GGA-PBEsol run on polar orthorhombic (Pca21) ZrO2 with Ga on 6.25% of the cation sites and compensating vacancies on 1.56% of the O sites, (111) film at +1% biaxial strain, one quasi-random Zr30Ga2O63 cell, single domain, axis 1 the long one and 3 along the polarization as counted from fluorite (remark: not checked against measurements) finished: elastic constant C11 = 296 GPa, elastic constant C22 = 354 GPa, elastic constant C33 = 365 GPa, elastic constant C23 = 123 GPa, elastic constant C13 = 93 GPa, elastic constant C12 = 115 GPa
optB88-vdW//rev-vdW-DF2 run on Ir(CH2CHCH2)3 adsorbed on Ir(111) with a precoverage of 3.7 CH3C nm⁻², slab cell with a surface area of 1.61 nm² (remark: the same calculation in rev-vdW-DF2 missed its lab check on clean surfaces; it binds differently on the clean surface) finished: ΔE_ads relative to the clean surface (positive = weaker adsorption) = 0.51 eV
r2SCAN+rVV10 run on NH2/NH-terminated β-Si3N4(0001) (6.0 NH2/nm², 6.0 NH/nm²), etch step (*N)2(*NH)SiH + HF(g) → (*N)2SiHF···*NH2 (HF adding across the Si-N back bond (to *NH)), A_cell = 1.50 nm² finished: length of the new silicon–fluorine bond in the reaction product = 1.72 Å, length of the new nitrogen–hydrogen bond in the reaction product = 1.03 Å
B2GP-PLYP-D3(BJ)//ωB97X-D3(BJ) run on gas-phase electron-impact dissociative ionization CHFI + e⁻ → I⁺ + CHF + 2e⁻ (remark: not checked against measurements) finished: thermochemical threshold at 0 K = 12.43 eV
r²SCAN run on melt-quenched amorphous InGaZnO4 (quench rate 270 K/ps), O atom (bonded to 2 In and 1 Ga; 2.35 Å from the defect) at an O vacancy (charge 0; the missing O was bonded to 1 In, 1 Ga and 2 Zn; nearest metals In at 1.6 Å, Zn at 1.8 Å, Ga at 2.3 Å, Zn at 2.8 Å and Ga at 3.4 Å) (remark: such values missed their lab check; a learned potential made the glass) finished: C_Q(¹⁷O) = 6.57 MHz, asymmetry parameter of the nuclear quadrupole interaction = 0.71
r2SCAN+rVV10 run on atomic fluorine on an amorphous HfO2 surface with 6.7 OH groups per nm², 0.84 adsorbates per nm² (remark: not checked against measurements; one small patch, and a learned potential made the glass) finished: E_slab+ads − E_slab − E_ads,free = -2.95 eV, adsorption energy relative to ½ F2 = -2.09 eV
ωB97M-V//r2SCAN+rVV10 run on SiCl2 on the Si(100)-(2×1):H surface, one H on every dimer atom, coverage 0.85 per nm², reacted: its Si on 2 Si, inserted into a surface bond, and in the surface 1 Si-Si bond opened (remark: not checked against measurements; other products may be lower) finished: reactive adsorption energy E_ads vs. gas-phase adsorbate (more negative = stronger binding) = -0.80 eV
r2SCAN+rVV10 run on polar orthorhombic (Pca21) Hf0.5Zr0.5O2 with Ba on 3.12% of the cation sites and compensating vacancies on 1.56% of the O sites, (001) film at -3% biaxial strain, one quasi-random Zr16Hf15BaO63 cell, single domain, axis 1 the long one and 3 along the polarization as counted from fluorite (remark: not checked against measurements; functionals disagree widely) finished: piezoelectric modulus e33 = -0.69 C/m²
ωB97M-V//ωB97X-D3(BJ) run on the gas-phase dissociative electron attachment e⁻ + SiHF2I → SiF2I + H⁻ (remark: not checked against measurements) finished: thermochemical threshold at 0 K = 3.21 eV
PBE0-D3(BJ)//ωB97X-D3(BJ) run on gas-phase EI fragmentation pathway SnH2(OH)2 + e⁻ → [SnH2(OH)]⁺ + OH + 2e⁻ (remark: not checked against measurements) finished: thermochemical threshold at 0 K = 11.29 eV
CCSD(T)//ωB97X-D3(BJ) run on gas-phase electron-impact dissociative ionization CrOF3 + e⁻ → F⁺ + CrOF2 + 2e⁻ (remark: not checked against measurements; some of this molecule's thresholds have a large triples correction) finished: thermochemical threshold at 0 K = 20.98 eV
transition-state theory on rev-vdW-DF2//r2SCAN+rVV10 run on amorphous TiO2 with 4.1 OH per nm², reaction O-H* + HfCl4 → O-HfCl3* + HCl at a full inhibitor layer of butylphosphonic acid (bound by BuPO3H2 + OH* → PC4H10O3* + H2O; 3.4 per nm²), less one molecule per cell,, 1.46 nm² cell, gas at 10 Pa (remark: not checked against measurements; from a constrained structure, not a true saddle; one patch of a glass that a learned potential made; the products lie above the transition state; the reference layer relaxed to a lower form; with estimated vibrations) finished: log10(net TOF / s⁻¹) at 150 °C, without competing reactions = -12.2, log10(net TOF / s⁻¹) at 250 °C, without competing reactions = -8.8, log10(net TOF / s⁻¹) at 350 °C, without competing reactions = -7.1
r2SCAN+rVV10 run on antipolar orthorhombic (Pbca) ZrO2 with Ca on 3.12% of the cation sites, compensating vacancies on 1.56% of the O sites and uncompensated vacancies on 1.56% of the O sites, stress-free, one quasi-random Zr31CaO62 cell finished: crystal volume per cation-sublattice site = 33.74 Å³
optB88-vdW//rev-vdW-DF2 run on cyclo[CH(O)CHCHCHCHCH]_ad + O_ad → cyclo[CCHCHCH(O)CHCH]_ad + OH_ad on the (110) surface of Mo (remark: not checked against measurements) finished: ΔrE for separately adsorbed species = 1.23 eV
rev-vdW-DF2//r2SCAN+rVV10 run on amorphous Ta2O5 with 4.7 OH per nm², H2 adsorbed on a full inhibitor layer of (dimethylamino)trimethylsilane (bound by SiMe3(NMe2) + H* → SiC3H9* + C2H7N; 3.9 per nm²), 1.27 nm² cell (remark: r2SCAN+rVV10 missed its lab check on layers' densities and losses; one patch of a glass that a learned potential made; the slab has a lower form) finished: adsorption energy of the intact molecule, negative when bound = -0.07 eV
r2SCAN+rVV10 run on t-Hf0.25Zr0.75O2:Sr (P42/nmc) with 3.12% Sr on the cation sublattice and 1.56% charge-compensating V_O on the O sublattice, σ = 0, single SQS configuration, Zr24Hf7SrO63 (remark: not checked against measurements; the tetragonal cell is distorted, and is tetragonal only on average) finished: shortest pseudocubic lattice parameter = 5.100 Å, length of the middle pseudocubic axis = 5.100 Å, longest pseudocubic lattice constant = 5.177 Å